Simulation summary

crystal & symmetry & case & method & remark & result \\
\hline
Zn$_{6}$SnSSe$_{6}$ & R3m & - & PBEsol & - & cell volume per atom 23 Å³/atom \\
Mo$_{3}$Al$_{4}$ & I4/mmm & lattice fixed to that of Fe$_{3}$Al$_{4}$ & PBEsol+DMFT & - & largest long-lived d-shell local moment in the paramagnetic state 0.283 μB; largest instantaneous d-electron local moment 1.740 μB; quasiparticle mass enhancement 1.130 \\
MgLa$_{2}$CoO$_{6}$ & R-3 & -0.8% uniaxial strain parallel to [0001] & optB86b-vdW & - & DOS near E$_{F}$ (about ±0.2 eV) 0.565 states/eV per atom; spin polarisation near the Fermi level -99.75 %; largest single-site spin moment (m$_{max}$) 0.732 μB \\
C7H6Cl4N2O2 & Cc & - & rVV10 & - & calculated bandgap energy 2.6 eV \\
CoPSe & P2$_{1}$/c & - & PBEsol & without LO-TO splitting & ω$_{max}$(Γ) 430 cm^-1 \\
TiPtO$_{4}$ & Cmmm & - & LDA & - & DOS near E$_{F}$ (about ±0.2 eV) 0.119 states/eV per atom \\
ScY$_{6}$GaN$_{8}$ & P3m1 & - & r2SCAN & - & ρ 4.903 g/cm^3; average nearest-neighbour interatomic distance 2.256 Å; lattice parameter a 3.950 Å; c-axis length 19.06 Å; average Y-site bond length (4 nearest neighbors) 2.294 Å \\
ZrMn$_{4}$In & F-43m & collinear uudd ordering & PBEsol & - & total magnetic moment per atom 0.0 μB per atom \\
CoPtCu$_{5}$ & Cm & (001) plane strained biaxially by +2%, remaining dimensions unchanged & PBEsol & - & average nearest-neighbour interatomic distance 2.511 Å; distance from platinum to the closest atom in its first coordination shell 2.551 Å; first-shell Pt bond distance (max.) 2.663 Å \\
V$_{2}$Ta$_{4}$C$_{3}$N$_{3}$ & P3m1 & - & PET-OMat-S (machine-learned potential) & - & bulk modulus K 315 GPa \\
BaMg$_{2}$P$_{2}$O$_{8}$ & P-3 & (0001) plane strained biaxially by -3%, remaining dimensions unchanged & SevenNet-0 (machine-learned potential) & - & ΔE vs. the undeformed cell 14.59 meV/atom; average of the two in-plane principal stresses (tension taken as positive) -5.294 GPa \\
Cs$_{3}$WO$_{8}$ & I-42m & - & BLYP & doubtful: it includes the strain energy of another functional's geometry & formation energy per atom -1.2 eV atom⁻¹ \\
cesium potassium silver carbide (CsK$_{2}$Ag$_{3}$C$_{6}$) & C2/m & on the lattice of RbK2Ag3C6 & r2SCAN & - & harmonic mean of the directional hole effective masses 0.947 mₑ \\
Ti$_{6}$AlGa$_{2}$N$_{3}$ & C2/m & C2/m ordered phase, 33% dissimilar pairs & r2SCAN & - & DOS near E$_{F}$ (about ±0.4 eV) 0.442 states/eV per atom; E$_{rel}$ (reference: C2/m ordering, 67% unlike pairs) -1.522 meV/atom \\
Mo$_{2}$S$_{2}$SeTe & - & two-dimensional structure, +2.4% equibiaxial in-plane strain & r2SCAN & doubtful & conduction band minimum below the vacuum level 4.8 eV \\
C$_{6}$Cl$_{2}$N$_{2}$S$_{4}$ & P2$_{1}$/c & under biaxial strain of +1.2% in the (001) plane & r2SCAN+D4 & doubtful & harmonic mean of the directional hole effective masses 3.434 mₑ \\
CoPtO$_{3}$ & Cmmm & - & WC & - & total magnetic moment per atom 0.4 μB per atom \\
Mg$_{2}$RhAl$_{3}$ & R-3m & pressurized to 10 GPa & HSE06 & - & calculated bandgap energy 0.0 eV \\
IrCo$_{3}$Pt & R3m & - & PBEsol & - & spin polarisation near the Fermi level -26.89 %; largest single-site spin moment (m$_{max}$) 1.789 μB \\
PtAuF4 & C2/m & - & rMS-RPBEl & - & cell volume per atom 19 Å³/atom \\
Au$_{4}$AgSb & Cmmm & - & SG4 & - & DOS near E$_{F}$ (about ±0.2 eV) 0.294 states/eV per atom \\
Mg2CdSnSe4 & C2 & - & PBEsol & - & formation energy per atom -0.8 eV atom⁻¹ \\
Ba$_{2}$IrPtIn$_{4}$ & Amm2 & -1% uniaxial strain parallel to [010] & r2SCAN & - & ΔE vs. the undeformed cell 0.551 meV/atom; uniaxial stress σ (positive in tension) -0.627 GPa \\
Ta$_{4}$W$_{5}$ & P-3m1 & - & EAM (force field) & - & single-crystal elastic constant C44 101.9 GPa; Voigt-Reuss-Hill Poisson ratio ν$_{VRH}$ 0.307; polycrystalline longitudinal elastic wave velocity v$_{l}$ 4.665 km s⁻¹; polycrystalline shear wave velocity 2.460 km s⁻¹; Debye characteristic temperature from elastic data 320.4 K \\